DFT results

amorphous InGaZnO4 (cooled at 270 K/ps), In atom (neighbours O at 2.16, 2.20, 2.21, 2.28 and 2.47 Å; H at 1.73 Å; nearest metal Zn at 2.81 Å; 1.73 Å from the defect) at an O vacancy holding two H (charge 0; as two H on metals; the missing O was bonded to 1 In, 1 Ga and 2 Zn; nearest metals Ga at 1.9 Å, Zn at 2.1 Å, Zn at 3.1 Å, In at 3.3 Å and In at 3.4 Å) by r2SCAN ΔSCF (remark: not checked against measurements; a learned potential made the glass; includes a lasting rearrangement of the glass) → In 3d core-level binding energy shift relative to the In average in the defect-free film -0.14 eV